Computed values

* Si–Ge oxidation by H2O2(aq) in SiGe modeled as the SiH2F-GeH3 cluster, stepwise oxidative pathway, 1 M etchant, 3 added explicit waters: PBE0-D3(BJ)/SMD//B3LYP-D4 (remark: this method missed its lab check; ωB97M-V's barriers for Ge and SiGe are far above those from measured etch rates) activation free energy at 25 °C (largest rise from the reactants or any earlier minimum) 67.2 kJ/mol, log10 of the Eyring rate constant per bond (s⁻¹) at 25 °C and 1 M etchant 1.0
* the aqueous cleavage of the Ge-Ge bond of GeH(GeH3)F-GeH3 (a cluster model of germanium) by HF, 3 further explicit waters, etchant at 1 mol/L, associative path: ωB97M-V/C-PCM//B3LYP-D4 (remark: this method missed its lab check; ωB97M-V's barriers for Ge and SiGe are far above those from measured etch rates) activation free energy at 25 °C (largest rise from the reactants or any earlier minimum) 165.9 kJ/mol, log10 of the Eyring rate constant per bond (s⁻¹) at 25 °C and 1 M etchant -16.3